First-principles data

| formula | space group | case | theory | calculated direct gap Eg,dir [eV] |
|---|---|---|---|---|
| CsRbCaH4 | I4mm | +3% shear strain between [100] and [001] | MGGAC | 4.045 |